{"compound": "cubic VC", "space_group": "No. 225", "system": "one F atom captured by the C monovacancy", "method": "r2SCAN+rVV10 on rescaled r2SCAN geometries", "remark": "not checked against measurements; run without spin, though r2SCAN would give the crystal moments", "log₁₀(N_vac/N_host) for a trapped F fraction of 0.5 at T = 100 °C": -37.7, "log₁₀(N_vac/N_host) for a trapped F fraction of 0.5 at T = 400 °C": -20.7, "log₁₀(N_vac/N_host) for a trapped F fraction of 0.5 at T = 800 °C": -12.8}
{"compound": "Ti2AlN", "space_group": "P63/mmc", "system": "F trapped at a vacancy of N", "method": "r2SCAN+rVV10 on rescaled r2SCAN geometries", "remark": "not checked against measurements", "log₁₀(N_vac/N_host) for a trapped F fraction of 0.5 at T = 100 °C": -15.8, "log₁₀(N_vac/N_host) for a trapped F fraction of 0.5 at T = 400 °C": -8.9, "log₁₀(N_vac/N_host) for a trapped F fraction of 0.5 at T = 800 °C": -5.7}